Calculated properties

Ca2PF (Pmmn, No. 59), +3% biaxial strain in the (001) plane, other dimensions held / GW (G0W0 from HSE06) / theoretical min. direct gap: 2.601 eV
Ca2Mg2PAsI2 (P2/m, No. 10) / r2SCAN / hole eff. mass (directional harmonic avg.): 0.453 m0 / G_VRH: 24.20 GPa / VRH Young's modulus: 59.27 GPa / largest normal-mode wavenumber at the simulation cell's Brillouin-zone center: 333.8 cm⁻¹ / Poisson's ratio (Voigt–Reuss–Hill average): 0.225 / polycrystalline longitudinal sound velocity: 4.350 km/s
MoSi2-type Au2Al, -1% biaxial strain in the (001) plane / HSE06 (remark: without LO-TO splitting) / highest phonon wavenumber at q = 0 (without LO–TO splitting): 203 cm⁻¹
AuAlTe2 (I-42d, No. 122) / PBEsol (remark: without LO-TO splitting) / highest phonon wavenumber at q = 0 (without LO–TO splitting): 308 cm⁻¹
LiSrCuCl6 (P312, No. 149) / HSE06 / theoretical bandgap energy: 1.6 eV
Sb4O2S2TeSe (Cm, No. 8), -1% uniaxial strain along [010] / r2SCAN+D3(BJ) (remark: without LO-TO splitting) / highest phonon wavenumber at q = 0 (without LO–TO splitting): 610 cm⁻¹
GdVO4 (P2/c, No. 13), on the lattice of GdTaO4 / HSE06 / theoretical bandgap energy: 3.6 eV
MnHgCl2 (C2/m, No. 12), +2.4% biaxial strain in the (010) plane / r2SCAN / largest normal-mode wavenumber at the simulation cell's Brillouin-zone center: 261.5 cm⁻¹ / largest atomic spin magnetic moment: 4.560 Bohr magnetons
NaAgCdGeSe4 (I-4), +1% uniaxial strain along [100] / HSE06 / lattice parameter c: 10.68 Å / density ρ: 4.720 g cm⁻³ / average nearest-neighbor distance: 2.509 Å / shortest bond length from Cd to its first coordination sphere: 2.665 Å / longest Cd–X distance (X = first-shell neighbor): 2.668 Å / average transverse strain: -0.436 %
Cs2PdH6 (Fm-3m, No. 225) / PBEsol / bulk modulus B_0: 14 GPa
wurtzite CdO / PBEsol / largest normal-mode wavenumber at the simulation cell's Brillouin-zone center: 448.0 cm⁻¹
Ca4Cl3FAt4 (I-42m, No. 121) / r2SCAN+D3(BJ) / conduction-band effective mass: 0.27 m0
Cu2CdSnSSe3 (Cm) / MACE-MPA-0 (machine-learned potential) / G_VRH: 18.32 GPa / VRH Young's modulus: 49.22 GPa / Poisson's ratio (Voigt–Reuss–Hill average): 0.343 / polycrystalline longitudinal sound velocity: 3.794 km/s / transverse sound velocity v_t of the polycrystalline aggregate: 1.853 km/s / Debye temperature derived from elastic moduli: 213.7 K
In2O3 (C2/m), on the lattice of Y2O3 / rev-vdW-DF2 (remark: doubtful: the gap is so narrow that the bands may be crossed or inverted) / theoretical min. direct gap: 0.190 eV [experiment: unstrained In2O3 (cubic bixbyite, Ia-3): optical gap = 3.75 eV]
HgPtCl6 (C2/m, No. 12), -3% uniaxial strain along [001] / vdW-DF / theoretical bandgap energy: 1.0 eV
TbSBr (P4/nmm, No. 129) / SevenNet-0 (machine-learned potential) / volume: 23 Å3/atom
ordered ZnSe0.125Te0.875 (P-42m, No. 111) / PET-MAD-S 1.6 (machine-learned potential) / volume: 28 Å3/atom
MnPt3O6 (Cmmm, No. 65) / AM05 (remark: not the ground state) / magnetic moment per atom: 0.5 μB/atom
Heusler TiNi2Ga (Fm-3m, No. 225) / HSE06 / near-Fermi-level density of states (DOS, window half-width ≈ 0.2 eV): 0.592 states/eV per atom / mean carrier speed at the Fermi energy: 3.656 10⁵ m/s
CaCu3Ge (P4mm) / HSE06 / enthalpy of formation: -0.2 eV atom⁻¹
SrMgS2O8 (R-3, No. 148) / HISS (remark: doubtful) / hole eff. mass (directional harmonic avg.): 3.100 m0
HfTiN2S (I4mm, No. 107) / PBEsol / bulk modulus B_0: 137 GPa
HfZrNi4B4 (Cmmm, No. 65) / PBEsol / volume: 10 Å3/atom
ZrPdCu (I4mm, No. 107) / PET-MAD-S 1.6 (machine-learned potential) / C44: 41.27 GPa / Poisson's ratio (Voigt–Reuss–Hill average): 0.360